low-density a-InGaZnO$_{4}$ (ρ = 4.75 g/cm³), In atom (neighbours O at 2.07, 2.07, 2.10, 2.13 and 2.30 Å; nearest metal Zn at 2.82 Å; 2.6 Å from the defect) at an O vacancy holding one H (charge 0; as H on metal; the missing O was bonded to 2 In, 1 Ga and 1 Zn; nearest metals Zn at 2.0 Å, Ga at 2.2 Å, In at 2.6 Å, In at 2.9 Å and Ga at 3.2 Å); LAK on r2SCAN geometries (remark: not checked against measurements; a learned potential made the glass; the isotropic part lacks core polarization; this form is never the stable one in HSE06); a$_{iso}$(¹¹⁵In): 305 MHz; smallest-magnitude principal value of the ¹¹⁵In hyperfine tensor: 298 MHz; ¹¹⁵In A-tensor principal value (middle by absolute value): 298 MHz; principal ¹¹⁵In hyperfine coupling constant of greatest magnitude: 318 MHz